PBE0-D3(BJ) on r2SCAN+rVV10 geometries predicts that the reaction Si-CH3 + H2 → Si-H + CH4 of one molecule with one Si-CH3 bond in organosilicate glass (SiCOH) with one methyl group to each Si (modelled as Si22C22O33H66) (at one 1.84 Å bond picked as typical, with the attacked Si bonded to 3 O and 1 C, and the leaving C to 3 H and 1 Si at angles of 110°, 111° and 113° to the bond) (remark: the glass is a bond-switching model) has a computed E_LUMO − E_HOMO at Γ for the starting cell without the molecule of 7.65 eV, a computed Eg (supercell, Γ, pre-reaction complex) of 7.73 eV, a computed zone-center band gap of the transition-state supercell of 6.37 eV and a computed cell bandgap at the Γ point after the reaction of 7.68 eV. optB88-vdW on rev-vdW-DF2 geometries gives an ordered monolayer of the carboxylic acid C11H5F17O2 (R-COOH → RCOO* + H*, R = 1H,1H,2H,2H-perfluorodecyl, H* on a surface anion) on bare monoclinic HfO2(001) (2.53 molecules per nm², 2 per cell) (remark: not checked against measurements; includes a rearrangement of the surface) a monolayer formation energy per molecule from the uncoated substrate and the vapor (negative values favorable) of -3.80 eV. r2SCAN gives phosphorus at the coincidence-lattice interface of iridium (111) with the titanium-terminated (111) face of TiN (solute on the most compressed Ir site, one per 1.02 nm², 16:13 cell match, 13.9° rotation, TiN strain 0.8% and 0.8%) (remark: not checked against measurements; an idealized interface, with no sites tried inside the TiN) a segregation energy relative to a substitutional site in bulk Ir (negative = favorable segregation) of -0.34 eV. r2SCAN-D4/SMD//B3LYP-D4 with no outer waters predicts that the aqueous conversion of [Ce(SO4)(OH)(H2O)6] (dodecahedral, doublet, ligand bound by 1 sulfuryl O) to [Ce(SO4)(OH)(H2O)4] (pentagonal bipyramidal, doublet, ligand bound by 2 sulfuryl O) (balanced by liquid water; ligand, in any protonation state: sulfate) (remark: not checked against measurements; Ce's f orbital was held fixed, which can move it by several kJ/mol) has a standard Gibbs free energy change at 25 °C of 3.2 kJ mol⁻¹. HSE06-D3(BJ)//r2SCAN+rVV10 gives MoO2Cl2 adsorbed on a full inhibitor layer of (dimethylamino)trimethylsilane (bound by SiMe3(NMe2) + H* → SiC3H9* + C2H7N; 0.7 per nm²) on methylated amorphous SiO2 as a model for SiOCH, with 2.8 Si–CH3 nm⁻² and 1.4 OH nm⁻² (lateral cell area: 1.45 nm²) (remark: not checked against measurements; one patch of a glass that a learned potential made; the slab may have a lower form) a molecular ΔE_ads (negative for binding) of -0.66 eV. HSE06 (partly with r2SCAN force constants) + T-matrix and Boltzmann transport predicts that a substitutional Cu atom in diamond cubic silicon (Fd-3m) (q = -1, without phonon-carrier scattering) (remark: the same calculation in r2SCAN missed its lab check on dopants that give free carriers; rough, as its electronic state depends on the k-points; the force constants are rough) has a lattice thermal conductivity at room temperature for a defect concentration of 1 × 10¹⁷ cm⁻³ of 172 W/m-K, a lattice thermal conductivity at room temperature for a defect concentration of 1 × 10¹⁸ cm⁻³ of 160 W/m-K, a kL (300 K, defect conc. 1e19 cm⁻³) of 118 W/m-K and a phononic thermal conductivity at room temperature with 1 × 10²⁰ defects per cubic centimeter of 52.8 W/m-K. r2SCAN with semicore states gives an O atom (bonded to 3 In and 2 Zn at 2.06 to 2.54 Å) in non-crystalline In-Zn oxide of metal composition In:Zn = 1:2 (defect-free, melt-quenched sample 2) (remark: such values missed their lab check; a learned potential made the glass) a ¹⁷O C_Q of -1.39 MHz. PBEsol ΔSCF on r2SCAN+rVV10 geometries gives an N atom (in H4NSi3; bonded to 3 Si, and to Ir of the surface) of reacted trisilylamine (split into H4NSi3 (on Ir and O) and 5 × H (on Ir)) on Ir(111) with one fcc-bound O atom per four top-layer Ir atoms (2×2 periodicity) (adsorbed at an areal density of 0.98/nm²) (remark: not checked against measurements; other products may be lower) a XPS chemical shift of N 1s vs. N bonded to 3 Si in SiH3(NSi2H6)(g) (adsorbate-free surface work function added) of -0.67 eV. ωB97M-V/SMD//B3LYP-D4 with no outer waters predicts that [In(H2O)6]^3+ + C2F3O2^- <=> [In(C2F3O2)(H2O)5]^2+ + H2O (aqueous) (ligand, in any protonation state: trifluoroacetate) (remark: this method missed its lab check; the method's mean absolute error on like measurements is 8.1 log units) has a base-10 logarithm of the binding constant K at 25 °C of 5.4 and a standard reaction Gibbs energy at 25 °C of -30.9 kJ mol⁻¹. HSE06 on r2SCAN geometries gives an O atom (bonded to 2 In and 1 Ga; 2.80 Å from the defect) at interstitial H (charge -1; as H on metal; nearest metals Ga at 1.8 Å, In at 2.0 Å, Ga at 2.9 Å, In at 2.9 Å and In at 3.0 Å) in amorphous form of InGaZnO4 (remark: such values missed their lab check; a learned potential made the glass; usually not the lowest form at this charge) a ¹⁷O C_Q of 5.41 MHz. RPBE + dilute-defect thermodynamics gives antisite Sc on the Al sublattice in cubic ScAl2 (Fd-3m) (remark: not checked against measurements) an effective formation energy at 300 °C in the stoichiometric crystal of 1.38 eV, an apparent defect formation energy at 300 °C, 0.2 at.% excess Al of 2.75 eV and an apparent defect formation energy at 300 °C, 0.2 at.% excess Sc of 0.00 eV. optB88-vdW//r2SCAN+rVV10 predicts that MoCl5 adsorbed on a full inhibitor layer of aniline (bound by aniline → C6H6N* + ½ H2; 2.6 per nm²), less one molecule per cell, on bare Mo(110) surface (lateral cell area: 1.54 nm²) (remark: not checked against measurements) has a molecular ΔE_ads (negative for binding) of -5.85 eV. scalar-relativistic r2SCAN predicts that a two-atom system of uncharged C and V in free space (spin-polarized (unrestricted), lowest state found) has a S² expectation value at an internuclear distance of 0.1 Å of 0.75, a S² expectation value at an internuclear distance of 0.125 Å of 0.75, a S² expectation value at an internuclear distance of 0.15 Å of 0.75, a S² expectation value at an internuclear distance of 0.2 Å of 0.75, a S² expectation value at an internuclear distance of 0.25 Å of 0.75 and a S² expectation value at an internuclear distance of 0.3 Å of 0.75. HSE06 on r2SCAN+rVV10 geometries predicts that polar o-ZrO2 with 9.38% of the cations replaced by Ni and 4.69% of the O sites left vacant as compensation (stress-free, single Zr29Ni3O61 special quasirandom structure, collective polarization reversal through the nonpolar tetragonal intermediate) has a computed band-gap energy (at the transition state) of 4.4 eV. r2SCAN gives a substitutional As impurity at the N site in β-silicon nitride (nitrogen site having 3 silicon neighbours, mean distance 1.74 Å, excess of spin-up over spin-down worth 0 μB at charge -2 and 1 μB at charge -3) (remark: it has rearranged away from the named sites; one charge is never the lowest (negative U); such barriers missed their lab check, and real ones can be far lower) a classical activation energy for electron capture at charge -2, from the CC diagram of 0.12 eV and a Marcus barrier for electron capture in charge state -2 of 0.08 eV. r2SCAN+rVV10 gives the reaction Si-N + NH3 → Si-NH2 + H-N of one molecule with one Si-N bond in amorphous SiCN:H with a hydrogen content of 39 at.% (simulation cell Si36N22C28H54) (at one 1.77 Å bond picked for a low transition state, with the attacked Si bonded to 3 N and 1 C, and the leaving N to 3 Si at angles of 118° and 122° to the bond, with the molecule beside it, before it reacts) (remark: the glass is a bond-switching model) a d(Si–N) between the attacked and leaving atoms of 1.77 Å, a Si–N distance (attacked atom to the molecule's N) of 5.04 Å, a d(N_molecule–H_transferred) of 1.02 Å and a distance between the leaving N and the transferred H of 5.37 Å. transition-state theory on r2SCAN+rVV10 gives MoO2Cl2 adsorbed on a full inhibitor layer of butylphosphonic acid (bound by BuPO3H2 → PC4H10O3* + ½ H2; 5.4 per nm²), less one molecule per cell, on bare Cu(111) surface (lateral cell area: 1.48 nm²) (remark: not checked against measurements; the reference layer relaxed to a lower form; with estimated vibrations) a 250 °C rate constant for desorption as the intact molecule, as log10(k/s⁻¹) of 12.5. ωB97X-D3(BJ) gives the transition state of the gas-phase silylation Rh(EtCp)(CO)2 + SiH4 → Rh(SiH3)(CO)2 + EtCpH (singlet path; EtCpH: 1-ethylcyclopentadiene) a breaking rhodium–carbon bond distance of 2.17 Å, a Mayer bond order for the Rh-C bond being cleaved of 0.85, a breaking hydrogen–silicon bond distance of 2.16 Å, a Mayer bond order for the H-Si bond being cleaved of 0.17, a distance between the Rh and Si atoms of the bond being made of 2.38 Å and a Mayer bond order of the forming Rh-Si bond of 0.77. r2SCAN + spin-orbit coupling gives cubic Be5Pd (F-43m) (geometry optimized at the r²SCAN level) a ρ₀λ product (constant mean free path approximation) of 24.7 ×10⁻¹⁶ Ω m². spin-polarized r2SCAN+rVV10 on geometries relaxed without spin predicts that a polar Pca2_1 Hf0.5Zr0.5O2(001) slab between the Ti faces of two TiN(111) electrodes shorted together (8 cation planes thick, ordered alloy, rock-salt TiN strained to fit the film, abrupt single-domain model, polarization counted from cubic fluorite, with Ti in place of all the outermost cations at its top interface, polarized away from the top interface) (remark: the same calculation in HSE06 missed its lab check; the film became distorted at an interface) has a Schottky barrier for electrons ΦBn (P away from the contact) of 1.29 eV, an electron injection barrier at the electrode to which the polarization points of 0.47 eV, a Φp (P pointing away from the interface) of 3.29 eV and a Φp (P pointing toward the interface) of 4.10 eV. HSE06 on r2SCAN+rVV10 geometries predicts that zinc blende GaN with Mg on 8.33% of the cation sites and Ti on 8.33% of the cation sites (stress-free, one quasi-random Ga40Mg4Ti4N48 cell) (remark: not checked against measurements) has a valence-band-edge shift from the wurtzite phase, referenced to the anions of 0.02 eV and a lowest unoccupied level relative to that of the wurtzite phase, aligned at the anions of 0.15 eV. rev-vdW-DF2 predicts that isolated Sb adatom on an unsupported 1T-HfS2 monolayer (remark: such values missed their lab check) has an E(+1/+2) - E_VBM of 0.40 eV, an E_CBM - E(+1/+2) of 0.82 eV, a (+2/+1) charge transition level relative to the vacuum level of -6.12 eV, an E(0/+1) - E_VBM of 0.76 eV, an E_CBM - E(0/+1) of 0.46 eV and a (+1/0) charge transition level relative to the vacuum level of -5.75 eV. r2SCAN predicts that Nb impurity at the Σ7 (21-30)[0001] symmetric tilt grain boundary in hexagonal close-packed Ru (one solute per 0.61 nm² of GB, occupying the Ru site that is most compressed) (remark: this method missed its lab check) has a segregation energy relative to a substitutional site in bulk Ru (negative = favorable segregation) of -0.23 eV. r2SCAN gives InAs (F-43m) with Zn on 3.12% of the In sites (5.6×10²⁰ cm⁻³) (periodic array of neutral dopants, at the undoped r2SCAN+rVV10 lattice, site symmetry -43m) (remark: not checked against measurements) a mean NN distance dNN of Zn of 2.479 Å, a shift of Zn away from its nominal lattice site of 0.00 Å and an average first-shell distance around the replaced atom in the undoped lattice of 2.634 Å.